Calculated properties

According to hybrid DFT (HSE06), SrB2PtO6 (space group R-3) (at 6 GPa) has a calculated minimum direct band gap of 4.340 eV.